DFT results

WMoRu2 in P4/mmm by LDA => atomic volume 14.1 Å³/atom
YCuMg5 in P4/mmm by PET-OMat-S (machine-learned potential) => atomic volume 22.9 Å³/atom
Pt9Al2In in P-3m1 by r2SCAN => atomic volume 15.2 Å³/atom
Mg2ZrTiN4 in P2/m by HSE06 => atomic volume 10.5 Å³/atom